rev-vdW-DF2 run on SiF2I* on Ni/Si-terminated NiSi(111) (remark: this method missed its lab check) finished: formation energy (against HF(g), SiH4(g), HI(g) and H2(g)) = -4.35 eV
r2SCAN+rVV10//rev-vdW-DF2 run on CHNH2 adsorbed on Ni-terminated δ-Ni2Si(100) (axes b < a < c) (remark: the same calculation in rev-vdW-DF2 missed its lab check) finished: formation energy (against CH4(g), NH3(g) and H2(g)) = 1.11 eV
HSE run on interstitial Cl in amorphous In-Ga-Zn oxide (In:Ga:Zn = 1:2:1), at a site where it rests at charge -1 as a chloride ion, with Cl bonded to Zn at 2.31 Å, In at 2.96 Å, In at 2.99 Å, Fermi level at the conduction band minimum, against ½Cl2 (remark: a learned potential made the glass; not checked against measurements; one site in one model) finished: formation energy (charge -1) = -1.66 eV
optB88-vdW//rev-vdW-DF2 run on cyclo[C(CCH)CCHCHCH] adsorbed on Al/Ni-terminated NiAl(110) (remark: the same calculation in rev-vdW-DF2 missed its lab check) finished: formation energy (against CH4(g) and H2(g)) = 9.05 eV
optB88-vdW//rev-vdW-DF2 run on Mo(321) with adsorbed SiCl (remark: the same calculation in rev-vdW-DF2 missed its lab check; some starts fell apart, so it may be short-lived) finished: formation energy (against SiH4(g), HCl(g) and H2(g)) = -2.71 eV
DD-PBE0 run on Cl_O in amorphous In-Zn oxide (In:Zn = 5:1), at an O site originally bonded to Zn at 1.93 Å, In at 2.10 Å, In at 2.14 Å, Fermi level at the conduction band minimum, against ½Cl2 and ½O2 (remark: a learned potential made the glass; not checked against measurements; one site in one model; includes a lasting rearrangement of the glass) finished: formation energy (charge -1) = 3.07 eV
RPBE//rev-vdW-DF2 run on Rh(C2H4)(CO)2 adsorbed on Rh(111) (remark: the same calculation in rev-vdW-DF2 missed its lab check) finished: formation energy (against Rh(s), CH4(g), H2O(g) and H2(g)) = 4.93 eV
r2SCAN+rVV10//rev-vdW-DF2 run on Al(CH3)3I adspecies on the Al termination of Al3Ta(110) (remark: the same calculation in rev-vdW-DF2 missed its lab check) finished: formation energy (against Al(s), CH4(g), HI(g) and H2(g)) = -0.36 eV
DD-PBE0 run on an interstitial N2 molecule in amorphous In-Zn oxide (In:Zn = 2:1), at a site beside a void where it rests at charge 0 as an N2 molecule, with N bonded to Zn at 2.43 Å, and N bonded to no metal, Fermi level at the conduction band minimum, against N2 gas (remark: a learned potential made the glass; not checked against measurements; without dispersion; one site in one model) finished: formation energy (charge 0) = 1.98 eV
HSE run on self-trapped holes (a peroxide at charge +2) in amorphous In-Ga oxide (In:Ga = 2:1), on atoms within a few Å of an O site at the top of the valence band, originally bonded to Ga at 1.82 Å, In at 2.11 Å, In at 2.25 Å, Fermi level at the conduction band minimum, against the perfect film (remark: a learned potential made the glass; not checked against measurements, and a related check on crystals missed; one site in one model) finished: formation energy (charge +2) = 2.88 eV
r2SCAN+rVV10//rev-vdW-DF2 run on adsorbed SiIOC(CH3)(CHC(CH3)(O)) on IrSi(011) (Si termination, lattice parameters b < a < c) (remark: the same calculation in rev-vdW-DF2 missed its lab check) finished: formation energy (against CH4(g), H2O(g), SiH4(g), HI(g) and H2(g)) = 0.91 eV
RPBE//rev-vdW-DF2 run on surface-bound Hf(N(CH3)2)3 on HfN (100), Hf/N-terminated (remark: the same calculation in rev-vdW-DF2 missed its lab check; the program warned about an electronic state) finished: formation energy (against Hf(s), CH4(g), NH3(g) and H2(g)) = 5.21 eV
rev-vdW-DF2 run on Cu(111) with adsorbed CH2C(O)CHNCH (remark: this method missed its lab check) finished: formation energy (against CH4(g), NH3(g), H2O(g) and H2(g)) = 6.82 eV
rev-vdW-DF2 run on Ti(C2H5)(CH3)Cl2 adsorbate on γ-phase TiAl(110) with Al termination (remark: this method missed its lab check) finished: formation energy (against Ti(s), CH4(g), HCl(g) and H2(g)) = -2.56 eV
r²SCAN run on fluorine interstitial (F_i) in amorphous In-Zn oxide with In:Zn = 1:2, at a site where it rests at charge -1 as a fluoride ion, with F bonded to Zn at 2.00 Å, Zn at 2.35 Å, Zn at 2.36 Å, Fermi level at the conduction band minimum, against ½F2 (remark: a learned potential made the glass; not checked against measurements; one site in one model) finished: formation energy (charge -1) = -3.20 eV
HSE run on N on O's site in amorphous In-Ga-Zn oxide (In:Ga:Zn = 3:1:1), at an O site originally bonded to Zn at 1.91 Å, In at 2.02 Å, In at 2.03 Å, Fermi level at the conduction band minimum, against ½N2 and ½O2 (remark: a learned potential made the glass; not checked against measurements, and a related check on crystals missed; one site in one model) finished: formation energy (charge +1) = 5.09 eV, formation energy (charge -1) = 4.15 eV
rev-vdW-DF2 run on Mo((CH3)3CN)2(HN(CH3)2)N adsorbed on Mo/N-terminated β-Mo2N(001) (remark: this method missed its lab check; the program warned about an electronic state) finished: formation energy (against Mo(s), CH4(g), NH3(g) and H2(g)) = 4.60 eV
HISS run on N_O in low-density a-InGaZnO4 (5.53 g/cm³), at an O site originally bonded to Ga at 1.81 Å, Ga at 1.90 Å, In at 2.14 Å, Fermi level at the conduction band minimum, against ½N2 and ½O2 (remark: a learned potential made the glass; not checked against measurements, and a related check on crystals missed; one site in one model) finished: formation energy (charge +1) = 6.68 eV, formation energy (charge -1) = 3.93 eV
rev-vdW-DF2 run on CHC adsorbate on the Co/Si-terminated CoSi(100) slab with a pre-existing Si adlayer of 12.8 atoms nm⁻², 1.17 nm² cell (remark: this method missed its lab check on clean surfaces) finished: formation energy (against CH4(g) and H2(g)) = 3.23 eV, change in adsorption energy from the clean surface (positive if weaker) = -0.03 eV
r2SCAN+rVV10//rev-vdW-DF2 run on CH2C(CH2)C(CH)CH adsorbed on Ru/Si-terminated CsCl-type RuSi(110) (remark: the same calculation in rev-vdW-DF2 missed its lab check; the surface itself rearranges) finished: formation energy (against CH4(g) and H2(g)) = 7.67 eV
r2SCAN+rVV10//rev-vdW-DF2 run on SiBr2Cl adspecies on the Si termination of Mo5Si3(110) (remark: the same calculation in rev-vdW-DF2 missed its lab check) finished: formation energy (against HCl(g), SiH4(g), HBr(g) and H2(g)) = -3.66 eV
rev-vdW-DF2 run on RuO(tmm) adsorbed on Ru(10-11), tmm: trimethylenemethane (remark: this method missed its lab check) finished: formation energy (against Ru(s), CH4(g), H2O(g) and H2(g)) = 2.32 eV
RPBE//rev-vdW-DF2 run on CH2CH adspecies on the Si termination of C54 TiSi2(111) (remark: the same calculation in rev-vdW-DF2 missed its lab check) finished: formation energy (against CH4(g) and H2(g)) = 2.50 eV
HSE06 (relaxed in HSE06) run on F_O in amorphous In-Ga-Zn-O (In:Ga:Zn = 1:4:1), at an O site originally bonded to Ga at 1.80 Å, Ga at 1.81 Å, Ga at 2.03 Å, Fermi level at the conduction band minimum, against ½F2 and ½O2 (remark: a learned potential made the glass; not checked against measurements; one site in one model; the ion has left its site, so it's more like an interstitial near a neutral vacancy) finished: formation energy (charge -1) = 0.39 eV
HSE06 (relaxed in HSE06) run on oxygen interstitial (O_i) in amorphous In-Ga oxide with In:Ga = 3:1, at a site where it rests at charge 0 as a peroxide ion, with O bonded to In at 2.12 Å, In at 2.13 Å, In at 2.63 Å, and O bonded to In at 2.16 Å, In at 2.41 Å, In at 2.54 Å, Fermi level at the conduction band minimum, against ½O2 (remark: a learned potential made the glass; not checked against measurements, and a related check on crystals missed; one site in one model) finished: formation energy (charge 0) = 0.86 eV, formation energy (charge -1) = 0.81 eV, formation energy (charge -2) = -0.22 eV
RPBE//rev-vdW-DF2 run on Ir(cyclo[CCHCHCHCH])(CO)2 adsorbed on Al/Ir-terminated IrAl(110) (remark: the same calculation in rev-vdW-DF2 missed its lab check) finished: formation energy (against Ir(s), CH4(g), H2O(g) and H2(g)) = 9.95 eV
HSE run on N on O's site in amorphous In-Ga-Zn oxide (In:Ga:Zn = 10:1:1), at an O site originally bonded to Zn at 1.97 Å, In at 2.13 Å, Ga at 2.15 Å, In at 2.21 Å, Fermi level at the conduction band minimum, against ½N2 and ½O2 (remark: a learned potential made the glass; not checked against measurements, and a related check on crystals missed; a single hole may be bound too weakly; one site in one model) finished: formation energy (charge 0) = 4.64 eV
DD-PBE0 run on N_O in amorphous In-Ga-Zn-O (In:Ga:Zn = 2:1:3), at an O site originally bonded to Ga at 1.86 Å, Zn at 1.95 Å, Ga at 1.95 Å, Fermi level at the conduction band minimum, against ½N2 and ½O2 (remark: a learned potential made the glass; not checked against measurements, and a related check on crystals missed; a single hole may be bound too weakly; one site in one model) finished: formation energy (charge 0) = 4.62 eV
DD-PBE0 run on N on O's site in amorphous In-Ga oxide (In:Ga = 1:1), at an O site originally bonded to Ga at 1.89 Å, Ga at 1.92 Å, In at 2.16 Å, Ga at 2.20 Å, Fermi level at the conduction band minimum, against ½N2 and ½O2 (remark: a learned potential made the glass; not checked against measurements, and a related check on crystals missed; a single hole may be bound too weakly; one site in one model) finished: formation energy (charge 0) = 4.98 eV
optB88-vdW//rev-vdW-DF2 run on SiI2CH2CHCH2 adspecies on the Si termination of NiSi2(111) (remark: the same calculation in rev-vdW-DF2 missed its lab check) finished: formation energy (against CH4(g), SiH4(g), HI(g) and H2(g)) = -0.44 eV
RPBE//rev-vdW-DF2 run on atomic Rh adsorbed on Si-terminated MnP-type RhSi(011) (axes b < a < c) (remark: the same calculation in rev-vdW-DF2 missed its lab check) finished: formation energy (against Rh(s)) = 0.54 eV
HSE run on oxygen interstitial (O_i) in amorphous Ga-Zn oxide with Ga:Zn = 1:5, mean over 3 sites with 5 Zn around the defect's anion, Fermi level at the conduction band minimum, against ½O2 (remark: a learned potential made the glass; not checked against measurements, and a related check on crystals missed) finished: formation energy (charge -2) = -1.35 eV